Simulation summary

Calculations on LaZn4 intermetallic in Cmcm with vdW-DF yield an electronic DOS in a window of about ±0.2 eV centered on the Fermi energy of 0.620 states/eV per atom. With r2SCAN meta-GGA, we obtain for C16 Al2Cu (uniaxially strained by -1.5% along [100]) an electronic DOS in a window of about ±0.2 eV centered on the Fermi energy of 0.318 states/eV per atom, an E_strain of 1.381 meV atom⁻¹ and a uniaxial normal stress (compression negative) of -2.279 GPa. Calculations on ScMnNS in P4/mmm with r2SCAN meta-GGA yield an electronic DOS in a window of about ±0.2 eV centered on the Fermi energy of 0.222 states/eV per atom, a mean Fermi speed of 6.241 10⁵ m/s, a DOS spin polarization near E_F of 13.06 % and a maximum spin magnetic moment on a single atom of 4.134 μ_B. Calculations on Pd3Zn2In intermetallic in P4/mmm (-3.6% strain along the [100] axis, no transverse cell relaxation) with GGA-PBEsol yield an electronic DOS in a window of about ±0.2 eV centered on the Fermi energy of 0.327 states/eV per atom, an E_strain of 10.60 meV atom⁻¹ and a uniaxial normal stress (compression negative) of -6.972 GPa. Calculations on Rh2NiCuAl4 intermetallic in Amm2 (under 10 GPa) with r²SCAN+SOC (remark: doubtful: the average over energy may be far from the value at the Fermi level itself, and can even change the other way) yield an electronic DOS in a window of about ±0.2 eV centered on the Fermi energy of 0.349 states/eV per atom. Calculations on NiCuSn intermetallic in I4mm (under 8 GPa) with HSE06 hybrid DFT yield an electronic DOS in a window of about ±0.2 eV centered on the Fermi energy of 0.285 states/eV per atom and a mean Fermi speed of 9.662 10⁵ m/s. Calculations on Nb3MnFe2 in P4/mmm with mTASK yield an electronic DOS in a window of about ±0.2 eV centered on the Fermi energy of 0.619 states/eV per atom, a DOS spin polarization near E_F of 28.23 % and a maximum spin magnetic moment on a single atom of 3.054 μ_B. With LDA (VWN), we obtain for YPd in Cmcm an electronic DOS in a window of about ±0.2 eV centered on the Fermi energy of 0.663 states/eV per atom and a mean Fermi speed of 4.847 10⁵ m/s.